First-principles data

* (010) orthorhombic FeNiB2 surface (space group Amm2, No. 38), thickness t = 5.6 Å: BLYP magnetic moment 0.21 μB per atom